DFT results

| formula | system | theory | remark | result |
|---|---|---|---|---|
| Si dangling bond (Si_3≡Si•) with added O near the HfSiO4/Si(001) interface | in the silicon layer, 0.6 Å away from interface 2 with HfSiO4, bottom (001) face | HISS | one site in one model; one charge is only metastable; a lower structure may be missing; the passivant also bonds to other atoms; the defect moves or rebonds away from this site; includes a wider rearrangement of the stack; the same calculation in HSE06 missed its lab check | ε(0/-1) − E_VBM, Si -0.27 eV |
| interstitial H near the interface of SiO2 on Si(110) | 0.3 Å into the Si from interface 1, bonded to 1 Si at charge +1, bonded to 1 Si at charge -1 | DFT-r2SCAN | one site in one model; a metastable level in HSE06; its rebonding leaves an atom further out short of a bond; the same calculation in HSE06 missed its lab check | ε(0/-1) − E_VBM, Si 0.35 eV |
| Si2N2O/Si(001) | Si dangling bond (backed by three Si, a centre of the Pb family) with N in place of the Si near the interface, in the silicon, 0.9 Å away from interface 1 | DFT-HSE06 | one site in one model; the defect moves or rebonds away from this site; this method missed its lab check | ε(+2/0) − E_VBM, Si 0.30 eV |
| V_N–H complex near the Si(001)/Si3N4 interface | 3.7 Å from interface 1 on the amorphous Si3N4 side | DFT-HSE06 | one site in one model; a metastable level; the passivant doesn't stay bonded at the defect; its depth differs with its charge; this method missed its lab check | ε(+2/+1) − E_VBM, Si 0.33 eV |